When the 2nd intermediate of Si-O scission in SiO2 wet etching (etchant HF, water solvent, cluster model SiF3-OSi(OH)3) (2 further explicit waters, etchant at 1 mol/L, associative path; at this point: adduct) is calculated with ωB97M-V/SMD//B3LYP-D4, the Si-O Wiberg bond order (bond to the leaving group) is 0.38, the intrinsic atomic orbital charge on the central Si is 2.01 e and the intrinsic atomic orbital charge on the leaving O is -0.86 e.